When ScLaSe₃ [P2₁/m] is calculated with HSE06, the average distance between Sc and its 6 nearest neighbours is 2.726 Å.

We ran PBEsol on Y₃ScAl₂In₂N₈ [P2/m] and found that its average distance between Sc and its 6 nearest neighbours is 2.325 Å and its average distance between Al and its 6 nearest neighbours is 2.223 Å.

We ran HSE06 on Li₄Sc₃InTe₈ [C2/m] and found that its average distance between Sc and its 6 nearest neighbours is 2.929 Å and its average distance between In and its 6 nearest neighbours is 2.983 Å.

We ran r2SCAN+rVV10 on Sc₄Se₄TeS [C2/m] and found that its average distance between Sc and its 6 nearest neighbours is 2.754 Å.

We ran r²SCAN on ScTi₇As₈ [Cm] and found that its average distance between Sc and its 6 nearest neighbours is 2.669 Å and its average distance between Ti and its 6 nearest neighbours is 2.598 Å.

When LuScV₃O₈ [Cm] is calculated with r²SCAN, the average distance between Sc and its 6 nearest neighbours is 2.149 Å and the average distance between Lu and its 6 nearest neighbours is 2.211 Å.

When Li₄ScIn₃Te₈ [C2/m] is calculated with HSE06, the average distance between Sc and its 6 nearest neighbours is 2.939 Å and the average distance between In and its 6 nearest neighbours is 2.981 Å.

We ran HSE06 on Lu3ScC2F4 [Cm] and found that its average distance between Sc and its 6 nearest neighbours is 2.294 Å and its average distance between Lu and its 6 nearest neighbours is 2.367 Å.

When La₂YScO₆ [P2₁/c] is calculated with PBEsol, the average distance between Sc and its 6 nearest neighbours is 2.116 Å and the average distance between Y and its 6 nearest neighbours is 2.235 Å.

When YSc₂InN₄ [C2/m] is calculated with PBEsol, the average distance between Sc and its 6 nearest neighbours is 2.259 Å.

When wolframite-type scandium tantalate is calculated with r²SCAN, the average distance between Sc and its 6 nearest neighbours is 2.123 Å.

We ran r²SCAN on Sc₃SbTe₂ [C2/c] and found that its average distance between Sc and its 6 nearest neighbours is 2.950 Å.

We ran r2SCAN+D3(BJ) on Sb₂ScBiSe₃Te₃ [Pm] and found that its average distance between Sc and its 6 nearest neighbours is 2.811 Å and its average distance between Bi and its 6 nearest neighbours is 3.001 Å.